* ZnO in the flat-layer P6_3/mmc-type hexagonal structure (planarity imposed), with Na on 8.33% and Al on 8.33% of cation sites, no applied stress, one SQS realization with cell contents Zn₄₀Na₄Al₄O₄₈: DFT (PBEsol) (remark: not checked against measurements) energy relative to the wurtzite phase 76.2 meV per formula unit
* layered hexagonal (held flat) Al0.75Sc0.25N with Zn on 4.17% of the cation sites and Si on 4.17% of the cation sites, stress-free, one quasi-random Al32Sc12Si2Zn2N48 cell: r2SCAN+rVV10 (remark: not checked against measurements) energy relative to the wurtzite phase 129.5 meV per formula unit
* rock salt ZnO with Li on 16.7% of the cation sites and In on 16.7% of the cation sites, stress-free, one quasi-random Zn32Li8In8O48 cell: r2SCAN meta-GGA (remark: the same calculation in r2SCAN+rVV10 missed its lab check) energy relative to the wurtzite phase 34.9 meV per formula unit
* zinc-blende-type ZnO alloyed with La, with cation-site fractions of 4.17% La and 2.08% compensating vacancies, no applied stress, one SQS realization with cell contents Zn₄₅La₂O₄₈: r2SCAN+rVV10 (remark: not checked against measurements) energy relative to the wurtzite phase 15.1 meV per formula unit
* halite-type AlN with iron replacing 8.33% of the host cations, no applied stress, one SQS realization with cell contents Al₄₄Fe₄N₄₈: r2SCAN meta-GGA (remark: the same calculation in r2SCAN+rVV10 missed its lab check; an electronic state is unsure) energy relative to the wurtzite phase 348.5 meV per formula unit
* layered hexagonal (held flat) Al0.75Sc0.25N with Ca on 8.33% of the cation sites and Hf on 8.33% of the cation sites, stress-free, one quasi-random Al28Sc12Hf4Ca4N48 cell: DFT-LDA (remark: not checked against measurements) energy relative to the wurtzite phase 35.0 meV per formula unit
* layered hexagonal (held flat) Al0.67Sc0.33N with C on 4.17% of the anion sites and O on 4.17% of the anion sites, no applied stress, one SQS realization with cell contents Al₃₂Sc₁₆C₂N₄₄O₂: HSE06 on r2SCAN+rVV10 geometries (remark: not checked against measurements) energy relative to the wurtzite phase 85.5 meV per formula unit
* layered hexagonal (held flat) ZnO with Al on 4.17% of the cation sites and compensating vacancies on 2.08% of the cation sites, stress-free, one quasi-random Zn45Al2O48 cell: DFT-LDA (remark: not checked against measurements) energy relative to the wurtzite phase 105.5 meV per formula unit
* layered hexagonal (held flat) Al0.67Sc0.33N with As on 2.08% of the anion sites, stress-free, one quasi-random Al32Sc16N47As cell: r2SCAN+rVV10 (remark: not checked against measurements) energy relative to the wurtzite phase 126.6 meV per formula unit
* zinc blende Al0.67Sc0.33N with Ca on 8.33% of the cation sites and Hf on 8.33% of the cation sites, stress-free, one quasi-random Al24Sc16Hf4Ca4N48 cell: r2SCAN+rVV10 (remark: not checked against measurements) energy relative to the wurtzite phase 139.4 meV per formula unit
* zinc blende AlN with Mg on 12.5% of the cation sites and Hf on 12.5% of the cation sites, stress-free, one quasi-random Al36Mg6Hf6N48 cell: HSE06 on r2SCAN+rVV10 geometries (remark: not checked against measurements) energy relative to the wurtzite phase 41.8 meV per formula unit
* rock salt AlN with Ga on 12.5% of the cation sites and Y on 12.5% of the cation sites, stress-free, one quasi-random Al36Ga6Y6N48 cell: r2SCAN+rVV10 (remark: this method missed its lab check) energy relative to the wurtzite phase 391.2 meV per formula unit
* zinc-blende-type ZnO alloyed with Sc, with cation-site fractions of 12.5% Sc and 6.25% compensating vacancies, no applied stress, one SQS realization with cell contents Zn₃₉Sc₆O₄₈: r2SCAN meta-GGA (remark: not checked against measurements) energy relative to the wurtzite phase 34.6 meV per formula unit
* Ca/Sn co-doped zinc-blende GaN (8.33% Ca and 8.33% Sn, as fractions of cation sites), no applied stress, one SQS realization with cell contents Ga₄₀Ca₄Sn₄N₄₈: DFT-LDA (remark: not checked against measurements) energy relative to the wurtzite phase 12.5 meV per formula unit
* zinc blende GaN with Be on 16.7% of the cation sites and Hf on 16.7% of the cation sites, stress-free, one quasi-random Ga32Be8Hf8N48 cell: HSE06 on r2SCAN+rVV10 geometries (remark: not checked against measurements; sensitive to the k-mesh or electronic state) energy relative to the wurtzite phase 28.5 meV per formula unit
* layered hexagonal (held flat) Al0.75Sc0.25N with Ca on 4.17% of the cation sites and Si on 4.17% of the cation sites, stress-free, one quasi-random Al32Sc12Si2Ca2N48 cell: DFT (PBEsol) (remark: not checked against measurements) energy relative to the wurtzite phase 93.6 meV per formula unit
* halite-type Zn₀.₆₇Mg₀.₃₃O with strontium replacing 16.7% of the host cations, no applied stress, one SQS realization with cell contents Zn₂₄Mg₁₆Sr₈O₄₈: HSE06 on r2SCAN+rVV10 geometries (remark: the same calculation in r2SCAN+rVV10 missed its lab check) energy relative to the wurtzite phase 117.1 meV per formula unit
* AlN in the flat-layer P6_3/mmc-type hexagonal structure (planarity imposed), with Ga on 4.17% and Lu on 4.17% of cation sites, no applied stress, one SQS realization with cell contents Al₄₄Ga₂Lu₂N₄₈: HSE06 on r2SCAN+rVV10 geometries (remark: not checked against measurements) energy relative to the wurtzite phase 226.2 meV per formula unit
* Ga/Y co-doped zinc-blende AlN (8.33% Ga and 8.33% Y, as fractions of cation sites), no applied stress, one SQS realization with cell contents Al₄₀Ga₄Y₄N₄₈: HSE06 on r2SCAN+rVV10 geometries (remark: not checked against measurements) energy relative to the wurtzite phase 56.5 meV per formula unit
* rock salt GaN with P on 2.08% of the anion sites, fully relaxed Ga₄₈PN₄₇ supercell: r2SCAN meta-GGA (remark: the same calculation in r2SCAN+rVV10 missed its lab check) energy relative to the wurtzite phase 968.8 meV per formula unit
* rock-salt Zn₀.₆₇Mg₀.₃₃O with 4.17% Si substitution and 4.17% compensating cation vacancies (both per cation site), no applied stress, one SQS realization with cell contents Zn₂₈Mg₁₆Si₂O₄₈: r2SCAN meta-GGA (remark: the same calculation in r2SCAN+rVV10 missed its lab check) energy relative to the wurtzite phase 29.7 meV per formula unit